At the r²SCAN level, an In atom (bonded to 6 O; 3.86 Å from the defect) at an O vacancy (charge +2; the missing O was bonded to 4 In; nearest metals In at 2.1 Å, In at 2.2 Å, In at 2.5 Å, In at 2.7 Å and In at 3.0 Å) in amorphous phase of In-Ga-Zn-O with 10:1:1 cation stoichiometry (remark: such values missed their lab check, which had only other elements; a learned potential made the glass; includes a lasting rearrangement of the glass) shows a ¹¹⁵In quadrupolar coupling constant C_Q of -176 MHz and an asymmetry parameter of the nuclear quadrupole interaction of 0.39.
At the LAK on r2SCAN geometries level, an In atom (bonded to 5 O; 2.87 Å from the defect) at interstitial H (charge +1; as a hydroxyl; nearest metals In at 2.6 Å, In at 2.8 Å, In at 2.9 Å, In at 2.9 Å and In at 3.1 Å) in amorphous oxide of In and Zn in the atomic ratio 5:1 (remark: such values missed their lab check, which had only other elements; a learned potential made the glass) shows a ¹¹⁵In quadrupolar coupling constant C_Q of -254 MHz.